crystal, case, theory, remark, nuclear quadrupole coupling constant C_Q of ⁶⁷Zn [MHz]
a-InGaZnO₄ obtained at a quenching rate of 3 K ps⁻¹, "Zn atom (bonded to 4 O; 3.85 Å from the defect) at interstitial H (charge +1; as a hydroxyl; nearest metals Zn at 2.4 Å, Zn at 2.5 Å, In at 2.7 Å, Ga at 2.7 Å and Zn at 2.8 Å)", HSE06 on r2SCAN geometries, such values missed their lab check; a learned potential made the glass; includes a lasting rearrangement of the glass, 14.5